First-principles data

[HSE06] 4H-SiC, Rh(i) center, 4H polytype, charge +1, spin 1, about C3v symmetry, nucleus: Si with 4 C at 1.79 to 2.04 Å and 1 Rh at 2.17 Å, 2.17 Å from the atom with the most spin, mean of 3 alike (remark: the ground state is unsure; the isotropic part lacks core polarization): ²⁹Si isotropic hf coupling (Axx + Ayy + Azz)/3 = 2.35 MHz, anisotropic ²⁹Si hyperfine constant b (A∥ = a + 2b) = 2.22 MHz